When an O atom (neighbours Ga at 1.85 Å (which has 4 O), In at 2.10 Å (5 O), In at 2.14 Å (5 O)) in amorphous form of InGaZnO$_4$ (pristine, quenched model 4, 1 eV broadening, energies calibrated against the measured ZnO peak) is calculated with LAK with a full core hole on r2SCAN geometries (remark: not checked against measurements; a learned potential made the glass), the peak cross-section of the O K-edge absorption (the only peak) is 0.98 Mb.